Calculated properties

Q: What does GFN1-xTB (tight binding) give for Al3P2As (space group No. 8)?
A: The volume is 21.4 A^3/atom.

Task: estimate the PET-OMat-S (machine-learned potential) result for In2AlGaN4 (space group Pm) (1 + 1 superlattice).
Answer: volume 13.4 A^3/atom

Task: estimate the PET-OMat-S (machine-learned potential) result for Ni4PtGeSi2 (space group Pmm2) (2 + 2 superlattice).
Answer: volume 12.4 A^3/atom

Q: What does PET-OMat-S (machine-learned potential) give for BAlSb2 (space group P3m1)?
A: The volume is 24.1 A^3/atom.

Q: What does DFT (PBEsol) give for ZrSc2As2SeS (space group No. 25) (superlattice period 2 + 2)?
A: The volume is 21.3 A^3/atom.

Q: What does DFT (PBEsol) give for the barium strontium oxide BaSrO4 (space group No. 123) (superlattice period 1 + 1)?
A: The volume is 15.1 A^3/atom.

Q: What does PBE+D3(BJ) give for the indium gallium phosphide In3GaP4 (space group No. 160)?
A: The volume is 24.7 A^3/atom.

Q: What does MACE-MPA-0 (machine-learned potential) give for Ni4GaGeAl2 (space group No. 123) (superlattice period 2 + 2)?
A: The volume is 12.3 A^3/atom.

Q: What does Tersoff (force field) give for SiGe (space group Pmma) (2 + 2 superlattice)?
A: The volume is 21.3 A^3/atom.

Q: What does PET-OMat-S+D3(BJ) (machine-learned potential) give for WSeS (space group P-6m2) (2 + 2 superlattice)?
A: The volume is 18.7 A^3/atom.

Task: estimate the DFT (PBEsol) result for the Mn-Cr-Rh-Co compound MnCrRhCo (space group No. 123) (superlattice period 2 + 2).
Answer: volume 12.3 A^3/atom

Task: estimate the revPBE result for TiHfGe2Si2 (space group No. 22) (superlattice period 1 + 1).
Answer: volume 16.5 A^3/atom